Calculated properties

monoclinic Pm₂Ce₃LaN₆ (C2/m, No. 12) / HSE (remark: 4f levels left out) / calculated band gap 0.00 eV
cubic IrRuMnTi (F4̄3m, No. 216) / r²SCAN / volume 14.2 Å³ per atom
Rb2LiPbI5 (Cmc21) / r²SCAN+rVV10 / electrons per atom (filled shells, Rb 4p) 6.0 / band centre from the valence band top (filled shells, Rb 4p) -9.76 eV / electrons per atom (filled shells, Pb 6s) 2.0 / band centre from the valence band top (filled shells, Pb 6s) -6.79 eV / electrons per atom (filled shells, Pb 6p) 1.6 / electrons per atom (filled shells, I 5p) 5.5
tetragonal AlPd₂Sc (P4/mmm, No. 123) / r²SCAN / mean Bader charge (Sc) 1.60 e / mean Bader charge (Pd) -1.61 e / mean Bader charge (Al) 1.61 e
monoclinic In₆La₅Ba (P2/m, No. 10) / r²SCAN / interband ε2 (0.5 eV) 52 / interband ε2 (0.75 eV) 39 / interband ε2 (1 eV) 33 / interband ε2 (1.25 eV) 30 / interband ε2 (1.5 eV) 30 / interband ε2 (2 eV) 23
monoclinic Pa₂MgCa₃N₆ (C2/m, No. 12) / r²SCAN / mean Bader basin volume (Ca) 12.2 Å³ / mean Bader basin volume (Mg) 5.6 Å³ / mean Bader basin volume (Pa) 16.6 Å³ / mean Bader basin volume (N) 16.8 Å³
hexagonal GaNiV₄C₂ (P6̄m2, No. 187) / r²SCAN / formation energy -0.47 eV per atom
orthorhombic YSeO₃Cl (Pnma, No. 62) / r²SCAN / formation energy -2.23 eV per atom
triclinic SbI₃Br₂Cl₆ (P1̄, No. 2) / r²SCAN+rVV10 / quadrupole coupling size (Br) 642 MHz / highest NQR line (Br) 321 MHz
GaSeBr7 (Pc) / r²SCAN+rVV10 shifted to the HSE06 gap / refractive index at long wavelengths 2.15 / electronic permittivity 4.61 / refractive index at 589 nm 2.32 / birefringence at long wavelengths 0.112 / birefringence at 589 nm 0.139 / Abbe number 7.5
tetragonal Zr₂BaAs₂O (P4/mmm, No. 123) / r²SCAN / electrons per atom (filled shells, Ba 5p) 6.0 / band centre from the Fermi level (filled shells, Ba 5p) -14.60 eV / electrons per atom (filled shells, Zr 4d) 2.7 / band centre from the Fermi level (filled shells, Zr 4d) -3.33 eV / electrons per atom (filled shells, As 4s) 1.7 / band centre from the Fermi level (filled shells, As 4s) -11.02 eV
cubic SnGe₇ (P4̄3m, No. 215) / r²SCAN / bulk modulus 65 GPa